Simulation summary

PtAg (P-6m2), (11-20) surface, 7.0 Å film | DFT-PBE | density of states within about 0.2 eV of the Fermi level: 0.594 states/eV per atom
NiSi, thin film exposing the (010) face, approximately 10 Å thick, with Pt on the outermost Ni sites | AM05 | density of states within about 0.2 eV of the Fermi level: 0.288 states/eV per atom
KMnFeAs2 (Cmme), (110) surface, 7.3 Å film | DFT (LDA) | density of states within about 0.2 eV of the Fermi level: 0.759 states/eV per atom | spin polarisation near the Fermi level: -62.36 % | largest spin moment on one atom: 2.780 μB
tetragonal LiTiO₂(100) surface (I4₁/amd), film thickness 6.1 Å | DFT-PBE | density of states within about 0.2 eV of the Fermi level: 0.243 states/eV per atom